Simulation summary

Within HSE06, orthorhombic intermetallic Ca5Ir (space group Pnma) (crystal structure from r2SCAN, cell edges c, a, b in order of increasing length) is found to have a ballistic conductance per unit area across the (111) plane of 0.259 ×10¹⁵ S/m².
Li2BaMg2Ge2 (space group R-3m) (r2SCAN structure) was studied in r2SCAN (remark: its Fermi surface is small, so slight doping could change this greatly), where its ballistic conductance per unit area across the (0001) plane equals 0.0238 ×10¹⁵ S/m², its ballistic conductance per unit area across the (10-10) plane equals 0.0252 ×10¹⁵ S/m², its ballistic conductance per unit area across the (11-20) plane equals 0.0252 ×10¹⁵ S/m² and its ballistic conductance per unit area across the (10-11) plane equals 0.0251 ×10¹⁵ S/m².
Within r2SCAN, cubic scandium lead carbide Sc3PbC (space group Pm-3m) (r2SCAN-optimized geometry) is found to have a ballistic conductance per unit area across the (001) plane of 0.393 ×10¹⁵ S/m², a ballistic conductance per unit area across the (110) plane of 0.362 ×10¹⁵ S/m² and a ballistic conductance per unit area across the (111) plane of 0.361 ×10¹⁵ S/m².
Within r²SCAN + spin-orbit coupling, tetragonal intermetallic Sc2Au2Sn (space group P4/mbm) (r2SCAN-optimized geometry) is found to have a ballistic conductance per unit area across the (001) plane of 0.624 ×10¹⁵ S/m², a ballistic conductance per unit area across the (100) plane of 0.211 ×10¹⁵ S/m², a ballistic conductance per unit area across the (110) plane of 0.207 ×10¹⁵ S/m², a ballistic conductance per unit area across the (101) plane of 0.584 ×10¹⁵ S/m² and a ballistic conductance per unit area across the (111) plane of 0.553 ×10¹⁵ S/m².
Within PBEsol, Cu3Au-type PtCu3 (remark: not checked against measurements) is found to have a ballistic conductance per unit area across the (001) plane of 0.819 ×10¹⁵ S/m², a ballistic conductance per unit area across the (110) plane of 0.888 ×10¹⁵ S/m², a ballistic conductance per unit area across the (111) plane of 0.892 ×10¹⁵ S/m² and an orientation-averaged ballistic conductance per unit area of 0.868 ×10¹⁵ S/m².
orthorhombic zirconium palladium silicide ZrPdSi (space group Pnma) (structure optimized with r2SCAN, axes chosen so that c > a > b) was studied in r²SCAN + spin-orbit coupling (remark: its Fermi surface is small, so slight doping could change this greatly), where its ballistic conductance per unit area across the (111) plane equals 0.0539 ×10¹⁵ S/m².
D022 TaPd3 (r2SCAN-optimized geometry) was studied in PBEsol, where its ballistic conductance per unit area across the (001) plane equals 0.453 ×10¹⁵ S/m², its ballistic conductance per unit area across the (100) plane equals 0.500 ×10¹⁵ S/m², its ballistic conductance per unit area across the (110) plane equals 0.539 ×10¹⁵ S/m², its ballistic conductance per unit area across the (101) plane equals 0.488 ×10¹⁵ S/m² and its ballistic conductance per unit area across the (111) plane equals 0.528 ×10¹⁵ S/m².
Within HSE06, BaZn5 (space group Cmcm) (r2SCAN structure, axes c < b < a) is found to have a ballistic conductance per unit area across the (001) plane of 0.449 ×10¹⁵ S/m², a ballistic conductance per unit area across the (100) plane of 0.327 ×10¹⁵ S/m², a ballistic conductance per unit area across the (010) plane of 0.378 ×10¹⁵ S/m², a ballistic conductance per unit area across the (110) plane of 0.357 ×10¹⁵ S/m², a ballistic conductance per unit area across the (101) plane of 0.433 ×10¹⁵ S/m² and a ballistic conductance per unit area across the (011) plane of 0.431 ×10¹⁵ S/m².